With r2SCAN on HSE06 geometries, we obtain for a complex of a Si-on-C antisite defect and a vacancy on the C sublattice in 4H-SiC in P6_3mc (4H polytype, charge -1, spin 1/2, on the quasi-cubic site of C and the quasi-cubic site of C, about C1 symmetry, nucleus: Si with 3 C at 1.90 to 1.97 Å, with the most spin) a net spin on the atom (in its Voronoi cell) of 0.255 electrons. With HSE, we obtain for a complex of a Ge-on-Si substitution and a P-on-Si substitution in alpha-quartz SiO2 (charge 0, spin 1/2, about C1 symmetry, nucleus: Si with 4 O at 1.60 to 1.62 Å, 3.19 Å from the atom with the most spin) (remark: this charge is never the stable one) a net spin on the atom (in its Voronoi cell) of 0.007 electrons, a net s spin on the atom (in its PAW sphere) of 0.003 electrons, a net p spin on the atom (in its PAW sphere) of 0.004 electrons and a net d spin on the atom (in its PAW sphere) of 0.001 electrons. Calculations on interstitial Zr in diamond cubic Si in Fd-3m (charge +1, spin 3/2, about Td symmetry, nucleus: Zr with 10 Si at 2.52 to 2.81 Å, part of the defect and with the most spin) with HSE yield a net spin on the atom (in its Voronoi cell) of 0.926 electrons, a net s spin on the atom (in its PAW sphere) of 0.051 electrons, a net p spin on the atom (in its PAW sphere) of -0.001 electrons and a net d spin on the atom (in its PAW sphere) of 0.554 electrons. Calculations on a complex of a P-on-Si substitution and a P-on-Si substitution in beta-Si3N4 in P6_3/m (charge +1, spin 1/2, about C1 symmetry, nucleus: P with 4 N at 1.68 to 2.08 Å, part of the defect and with the most spin) with HSE (remark: this charge is never the stable one) yield a net spin on the atom (in its Voronoi cell) of 0.438 electrons, a net s spin on the atom (in its PAW sphere) of 0.142 electrons, a net p spin on the atom (in its PAW sphere) of 0.208 electrons and a net d spin on the atom (in its PAW sphere) of 0.016 electrons. Calculations on a S-on-O substitution in m-HfO2 (charge -1, spin 1/2, on the O site with 3 Hf at a mean 2.08 Å, about C1 symmetry, nucleus: Hf with 7 O at 2.05 to 2.24 Å, 3.49 Å from the atom with the most spin) with HSE yield a net spin on the atom (in its Voronoi cell) of 0.013 electrons and a net d spin on the atom (in its PAW sphere) of 0.013 electrons.